At the r2SCAN+rVV10 on rescaled r2SCAN geometries level, the V_Ta–He complex in TaN in P-6m2 (helium with 6 N and 8 Ta in its coordination shell) (remark: not checked against measurements) shows a binding energy of interstitial He to the vacancy (positive if they attract, without zero-point energy) of 4.12 eV and a binding energy of interstitial He to the vacancy (positive if they attract, with zero-point energy from r2SCAN) of 4.19 eV.